O5Te2Zn in #60 by MACE-MPA-0 (machine-learned potential) => ΔEf -1.30 eV atom⁻¹
half-Heusler BiCoHf by GGA-PBEsol => ΔEf -0.43 eV atom⁻¹
Al2O6SnSr in #123 by optB88-vdW (remark: doubtful: it includes the strain energy of another functional's geometry) => ΔEf -2.62 eV atom⁻¹
Ge3Si5 in Amm2 by r²SCAN (remark: doubtful: it includes the strain energy of another functional's geometry) => ΔEf 0.01 eV atom⁻¹
Co5Pd in Amm2 by SCAN (remark: doubtful: it includes the strain energy of another functional's geometry) => ΔEf 0.03 eV atom⁻¹
ordered Cd0.5Zn0.5Se0.5Te0.5 in #25 by PBE+D3(BJ) => ΔEf -0.53 eV atom⁻¹
K6MgTe4 in #186 by PBE+D3(BJ) (remark: doubtful: it includes the strain energy of another functional's geometry) => ΔEf -1.06 eV atom⁻¹
Ga2AlNP2 in P3m1 by GGA-PBE (remark: doubtful: it includes the strain energy of another functional's geometry) => ΔEf -0.26 eV atom⁻¹
Y2Ni8GaAl in Cmmm by PET-OMat-S (machine-learned potential) => ΔEf -0.51 eV atom⁻¹
ordered Cd0.5Hg0.5I2 in #115 by PBE+D3(BJ) => ΔEf -0.70 eV atom⁻¹
ordered Mg0.75Cd0.25CuO2 in #6 by MACE-MPA-0 (machine-learned potential) => ΔEf -1.41 eV atom⁻¹
BaIn4Si3 in #123 by DFT-LDA => ΔEf -0.06 eV atom⁻¹
ordered Ga0.5Al0.5Sb in #8 by DFT-LDA => ΔEf -0.12 eV atom⁻¹
ordered Ga0.25Al0.75As in #25 by DFT-LDA (remark: doubtful: it includes the strain energy of another functional's geometry) => ΔEf -0.15 eV atom⁻¹
CdSe6Zn5 in #38 by PBE+D3(BJ) => ΔEf -0.32 eV atom⁻¹
Ag2GdS3Tl in #62 by PBE+U => ΔEf -1.07 eV atom⁻¹
Al2N5Sc2Y in #166 by MACE-MPA-0 (machine-learned potential) => ΔEf -1.51 eV atom⁻¹
IrPt7Si8 in #6 by GGA-PBEsol (remark: doubtful: it includes the strain energy of another functional's geometry) => ΔEf -0.74 eV atom⁻¹
GeHfMg2O6 in #146 by r²SCAN (remark: doubtful: it includes the strain energy of another functional's geometry) => ΔEf -2.91 eV atom⁻¹
MoN2Ti in #164 by PET-OMat-S (machine-learned potential) => ΔEf -1.01 eV atom⁻¹
CuNi2Sn in #156 by MACE-MPA-0 (machine-learned potential) => ΔEf -0.11 eV atom⁻¹
TiSiO4 in Pmn21 by r²SCAN (remark: doubtful: it includes the strain energy of another functional's geometry) => ΔEf -3.06 eV atom⁻¹
B2Fe5Si in #140 by GGA-PBEsol (remark: doubtful: it includes the strain energy of another functional's geometry) => ΔEf -0.40 eV atom⁻¹
ReSnTe4 in #10 by PET-OMAD-S (machine-learned potential) (remark: doubtful: it relaxed to a cell whose proportions differ from the given one's by over 8%) => ΔEf 0.05 eV atom⁻¹